Calculated properties

monoclinic IrNi<sub>3</sub>GeSi<sub>3</sub> (Pm, monoclinic), gallium substituting for silicon (Ga<sub>Si</sub>) (next to 2 Ge, 1 Ir and 5 Ni), 1 of 12 replaced by DFT-r2SCAN → density of states within about 0.4 eV of the Fermi level 0.267 states/eV per atom
bcc Rb by PBE+D3(BJ) → density of states within about 0.4 eV of the Fermi level 0.910 states/eV per atom
monoclinic HfTaC<sub>2</sub> (Cm, monoclinic) by DFT-PBEsol → density of states within about 0.4 eV of the Fermi level 0.255 states/eV per atom
C15 ZrW<sub>2</sub> by r2SCAN+rVV10 → density of states within about 0.4 eV of the Fermi level 0.447 states/eV per atom
rhombohedral Co<sub>3</sub>PdGeSi<sub>3</sub> (R3, rhombohedral), lead substituting for germanium (Pb<sub>Ge</sub>), 1 of 4 replaced by DFT-PBEsol → density of states within about 0.4 eV of the Fermi level 0.383 states/eV per atom
orthorhombic PdPtSn<sub>8</sub> (C222, orthorhombic) by LAK (remark: doubtful) → density of states within about 0.4 eV of the Fermi level 0.365 states/eV per atom
rhombohedral Co<sub>3</sub>PdSi<sub>4</sub> (R3, rhombohedral), gallium substituting for cobalt (Ga<sub>Co</sub>), 1 of 12 replaced by DFT-PBEsol → density of states within about 0.4 eV of the Fermi level 0.385 states/eV per atom
beta-Nb<sub>2</sub>C by DFT (LDA) → density of states within about 0.4 eV of the Fermi level 0.480 states/eV per atom
tetragonal IrAl<sub>2</sub> (P4/mmm, tetragonal) by rev-vdW-DF2 → density of states within about 0.4 eV of the Fermi level 0.315 states/eV per atom
Heusler LiAg<sub>2</sub>Sn (Fm-3m, cubic), cadmium substituting for silver (Cd<sub>Ag</sub>), 25% Cd substitution by DFT-r2SCAN → density of states within about 0.4 eV of the Fermi level 0.203 states/eV per atom
tetragonal Lu<sub>2</sub>Pd<sub>2</sub>Pb (P4/mbm, tetragonal), neutral palladium vacancy (V<sub>Pd</sub>), periodic cell with 30 atoms by DFT-PBEsol → density of states within about 0.4 eV of the Fermi level 0.533 states/eV per atom
hexagonal Ru<sub>5</sub>Pt<sub>3</sub> (P-6m2, hexagonal), gold substituting for platinum (Au<sub>Pt</sub>) (next to 9 Pt and 3 Ru), 8.33% Au substitution by DFT-PBEsol → density of states within about 0.4 eV of the Fermi level 0.991 states/eV per atom
1T-PdTe<sub>2</sub>, neutral oxygen interstitial defect (O<sub>i</sub>), periodic cell with 27 atoms by DFT-PBE → density of states within about 0.4 eV of the Fermi level 0.417 states/eV per atom
tetragonal MgSc<sub>2</sub>Ga<sub>2</sub> (P4/mbm, tetragonal) by DFT (LDA) → density of states within about 0.4 eV of the Fermi level 0.703 states/eV per atom
rock-salt ZrC, oxygen substituting for carbon (O<sub>C</sub>), 1 of 16 replaced by DFT-PBE → density of states within about 0.4 eV of the Fermi level 0.188 states/eV per atom
orthorhombic Ti<sub>2</sub>CN (Pmmm, orthorhombic), zirconium substituting for titanium (Zr<sub>Ti</sub>) (next to 6 N), 16.7% Zr substitution by DFT-PBE → density of states within about 0.4 eV of the Fermi level 0.300 states/eV per atom
trigonal CrHf<sub>2</sub>CN<sub>2</sub> (P3m1, trigonal), lead substituting for hafnium (Pb<sub>Hf</sub>) (next to 3 C and 3 N), 25% Pb substitution by DFT-PBEsol → density of states within about 0.4 eV of the Fermi level 0.295 states/eV per atom, spin polarisation near the Fermi level 23.28 %, net spin moment of the cell 4.54 μB, largest spin moment on one atom 1.894 μB
tetragonal In<sub>5</sub>P<sub>3</sub>Bi<sub>2</sub> (I-4m2, tetragonal) by DFT-PBE (remark: doubtful) → density of states within about 0.4 eV of the Fermi level 0.105 states/eV per atom
orthorhombic NbTi<sub>3</sub>Si<sub>4</sub> (Pmmm, orthorhombic), hafnium substituting for titanium (Hf<sub>Ti</sub>) (site 1 of 3), doped with 16.7% hafnium, biaxially strained by +1% in the ordered crystal's own (001) plane by DFT-PBEsol → density of states within about 0.4 eV of the Fermi level 0.583 states/eV per atom
trigonal Zr<sub>3</sub>Ta<sub>3</sub>Al<sub>2</sub>C<sub>4</sub> (P-3m1, trigonal), nitrogen substituting for carbon (N<sub>C</sub>) (site 2 of 2), 25% N substitution by DFT-PBEsol → density of states within about 0.4 eV of the Fermi level 0.341 states/eV per atom
hexagonal NbSnS<sub>2</sub> (P6<sub>3</sub>/mmc, hexagonal), selenium substituting for sulfur (Se<sub>S</sub>), 1 of 16 replaced by DFT-PBE (remark: doubtful) → density of states within about 0.4 eV of the Fermi level 0.323 states/eV per atom
TiCoSi (P-62m) by PBE+rVV10L → density of states within about 0.4 eV of the Fermi level 0.736 states/eV per atom
Pt4SSe7 (Pm) by DFT (LDA) → density of states within about 0.4 eV of the Fermi level 0.262 states/eV per atom
monoclinic Ta<sub>5</sub>NbC<sub>6</sub> (P2/m, monoclinic), phosphorus substituting for carbon (P<sub>C</sub>) (site 3 of 4), 8.33% P substitution by optB86b-vdW → density of states within about 0.4 eV of the Fermi level 0.300 states/eV per atom